r²SCAN+rVV10 predicts that wurtzite AlN with Ca on 16.7% of the cation sites and Zr on 16.7% of the cation sites ((0001) film at 0% biaxial strain, one quasi-random Al32Ca8Zr8N48 cell) has an effective coordination number of N of 3.5 and a mean bond distance of N to its bonded neighbours of 1.948 Å.
HSE06-D3//r²SCAN+rVV10 gives GeEt4 adsorbed on hydroxylated α-Al2O3(0001), with 15.3 bridging OH per nm² (coverage 0.73 per nm², intact) (remark: not checked against measurements) an Ead (negative values indicate attraction to the surface) of -0.83 eV.
DLPNO-CCSD(T)/CBS//B3LYP-D4 plus ωB97M-V/SMD solvation predicts that aqueous Si-Ge scission with HF as the etching species (SiHF₂-GeH₃ cluster for SiGe) (3 additional explicit water molecules, 1 M etchant, associative mechanism) (remark: this method missed its lab check; ωB97M-V's barriers for Ge and SiGe are far above those from measured etch rates) has a Gibbs free energy barrier at 25 °C (largest rise from the reactants or any preceding minimum) of 70.8 kJ/mol and a log10 of the per-bond transition state theory rate in s⁻¹ at 25 °C in 1 M etchant of 0.4.
harmonic transition-state theory on rev-vdW-DF2 predicts that Al(N(CH₃)₂)2* + TiBr₄* → Al(N(CH₃)₂)2Br* + TiBr₃* on the Al-terminated γ-TiAl(110) surface (remark: this method missed its lab check on barriers; the program warned about an electronic state; close to its periodic image, so may depend on the cell's size) has a lg(k_rev/s⁻¹) at 300 °C, site-normalised, unit coverages of 10.6.
harmonic transition-state theory on r²SCAN+rVV10//rev-vdW-DF2 gives the reaction RuCp2* + O* → Ru(Cp)* + cyclo[CH(O)CHCHCHCH]* on Ru(10-11) (remark: the same calculation in rev-vdW-DF2 missed its lab check on barriers; the path may rise further; only an estimate, as no saddle converged) a log10 of the forward rate constant in s⁻¹ at 200 °C, per site at unit coverages of 0.5, a log10 of the forward rate constant in s⁻¹ at 300 °C, per site at unit coverages of 2.5, a log10 of the forward rate constant in s⁻¹ at 400 °C, per site at unit coverages of 4.0 and a lg(k_rev/s⁻¹) at 300 °C, site-normalised, unit coverages of -13.1.
r²SCAN on r²SCAN+rVV10 geometries predicts that a t-Hf₀.₅Zr₀.₅O₂ (110) slab in vacuum (P42/nmc, 6 cation layers) (indices based on a 3.6 × 3.6 × 5.2 Å unit cell, layered Hf/Zr ordering, 2 adsorbed NH₃ per face, 26 Å² surface cell) (remark: not checked against measurements; it may have no barrier to the lower form; only metastable) has a surface formation energy (mean of both faces, relative to the crystal and free NH3 at 0 K) of 0.94 J/m², a formation energy relative to monoclinic P21/c bulk and gas-phase NH₃ at 0 K of 371.1 meV per cation and a mean NH₃ uptake energy per molecule, relative to the adsorbate-free film (negative if downhill) of -0.800 eV.
PBEsol on r²SCAN geometries gives Ti vacancy hopping in hexagonal Ti (P6₃/mmc) (host-atom diffusion) an activation energy for diffusion including vacancy formation, thermal equilibrium vacancies of 2.77 eV.
harmonic transition-state theory on RPBE//rev-vdW-DF2 predicts that H atom transfer from adsorbed CNH to the Al-terminated Al₃Ta(110) surface, leaving CN* has a log10 of the rate constant of the forward reaction in s⁻¹ at 200 °C of 3.2, a log10 of the rate constant of the forward reaction in s⁻¹ at 300 °C of 4.9, a log10 of the rate constant of the forward reaction in s⁻¹ at 400 °C of 6.1 and a lg(k_rev/s⁻¹) at 300 °C, site-normalised, unit coverages of 4.2.